With TASK, we obtain for an O vacancy near the interface of amorphous SiO2 on monolayer MoS2 (7.5 Å into the amorphous SiO2 from interface 1, at a site bonded to 2 Si) (remark: one site in one model; shallow levels aren't counted; includes a wider rearrangement of the stack) a q_stable at EF = EV(monolayer MoS2) of 2 e and a thermodynamically stable charge state q at EF = Ec of monolayer MoS2 of 0.00 e.